a-InGaZnO4 at a low density of 5.24 g/cm³, O atom (bonded to 1 In, 1 Ga and 1 Zn; to 2 In and 1 Ga without the defect; 2.85 Å from the defect) at interstitial H (charge -1; as a hydroxyl; nearest metals Zn at 2.6 Å, In at 2.7 Å, In at 2.7 Å, Ga at 3.0 Å and Ga at 3.3 Å); r²SCAN (remark: such values missed their lab check; a learned potential made the glass; metals trap two of the electrons, and in HSE06 such forms are almost never as stable as charge +1; includes a lasting rearrangement of the glass; the sign means little, as η is near 1); ¹⁷O quadrupolar coupling constant C_Q: 4.10 MHz; asymmetry parameter of the nuclear quadrupole interaction: 0.92
a-Ga2O3, O atom (bonded to 3 Ga at 1.87 to 1.95 Å), no defects, quench #2; HSE06 on r2SCAN geometries (remark: such values missed their lab check; a learned potential made the glass); ¹⁷O quadrupolar coupling constant C_Q: 5.77 MHz
a-InGaZnO (In:Ga:Zn = 5:1:6), O atom (bonded to 1 In and 3 Zn at 1.90 to 2.17 Å), no defects, quench #4; r²SCAN (remark: such values missed their lab check; a learned potential made the glass); ¹⁷O quadrupolar coupling constant C_Q: 1.90 MHz; asymmetry parameter of the nuclear quadrupole interaction: 0.43
a-InGaZnO (In:Ga:Zn = 3:1:2), O atom (bonded to 4 In at 2.02 to 2.39 Å), no defects, quench #3; LAK on r2SCAN geometries (remark: such values missed their lab check; a learned potential made the glass); ¹⁷O quadrupolar coupling constant C_Q: 1.76 MHz
amorphous In-Ga-Zn oxide (In:Ga:Zn = 1:3:2), O atom (neighbours Ga at 1.96 Å (which has 5 O), Zn at 1.97 Å (4 O), Zn at 1.98 Å (5 O), Zn at 2.06 Å (4 O); 3.55 Å from the defect) at an O vacancy (charge 0; the missing O was bonded to 1 In, 1 Ga and 2 Zn; nearest metals Ga at 1.4 Å, Zn at 1.4 Å, In at 2.5 Å, Zn at 2.7 Å and Zn at 3.4 Å); HSE06 on r2SCAN geometries (remark: such values missed their lab check; a learned potential made the glass); ¹⁷O quadrupolar coupling constant C_Q: 2.97 MHz; asymmetry parameter of the nuclear quadrupole interaction: 0.16
a-InGaZnO (In:Ga:Zn = 1:1:2), O atom (bonded to 3 In and 1 Zn at 2.01 to 2.64 Å), no defects, quench #5; HSE06 on r2SCAN geometries (remark: such values missed their lab check; a learned potential made the glass); ¹⁷O quadrupolar coupling constant C_Q: -2.73 MHz